Simulation summary

We ran PBEsol on Eu2AuGe (space group Fm-3m) and found that its density of states within about 0.2 eV of the Fermi level is 3.242 states/eV per atom, its mean Fermi velocity is 0.797 10⁵ m/s, its spin polarisation near the Fermi level is 87.66 % and its largest spin moment on one atom is 6.472 μB.
We ran r²SCAN+D3(BJ) on C₂N₂S₃ (space group Pnma) (at a pressure of 6 GPa) (remark: doubtful) and found that its electron effective mass is 0.66 m_e.